Calculated properties

[rev-vdW-DF2] Te3I in C2/m, No. 12: formation energy per atom = 0.04 eV atom⁻¹
[DFT-r2SCAN] Li2MgIr in Fm-3m, No. 225: formation energy per atom = -0.07 eV atom⁻¹
[r2SCAN+rVV10] vacancy-ordered double perovskite Tl2ZrCl6: formation energy per atom = -1.82 eV atom⁻¹
[r2SCAN+U] Co3TeO6 in R3: formation energy per atom = -1.29 eV atom⁻¹
[DFT-r2SCAN] CuScTe2 in I-42d, No. 122: formation energy per atom = -0.75 eV atom⁻¹
[vdW-DF-cx] Cd(BF4)I in C2: formation energy per atom = -2.20 eV atom⁻¹
[DFT-r2SCAN] NiZr2S4 in Pm: formation energy per atom = -1.57 eV atom⁻¹
[r2SCAN+rVV10] InTeI in P21/c, No. 14: formation energy per atom = -0.53 eV atom⁻¹
[BEEF-vdW] NaLa in P-3m1: formation energy per atom = 0.04 eV atom⁻¹
[r2SCAN+rVV10] ordered Rb0.25K0.75S in C2, No. 5: formation energy per atom = -1.09 eV atom⁻¹
[DFT-r2SCAN] Sc3Cu4Si4 in Immm: formation energy per atom = -0.65 eV atom⁻¹
[DFT-PBEsol] TbNi3CuZn in R3m, No. 160: formation energy per atom = -0.35 eV atom⁻¹